Computed values

* α-Al2O3 (#167), F(O)-F(O) complex, defect charge of -2: r2SCAN meta-GGA (remark: the vacancy's electrons may be shared out unevenly) atoms-in-molecules (AIM) charge of one aluminum atom 2.6 Å from the defect's center 2.52 e, avg. Bader charge (4 O sites, 3.2 Å from defect center) -1.67 e, atoms-in-molecules (AIM) charge of one aluminum atom 3.2 Å from the defect's center 2.52 e, atoms-in-molecules (AIM) charge of one oxygen atom 3.5 Å from the defect's center -1.67 e, atoms-in-molecules (AIM) charge of one aluminum atom 3.7 Å from the defect's center 1.28 e, atoms-in-molecules (AIM) charge of one aluminum atom 4.1 Å from the defect's center 2.51 e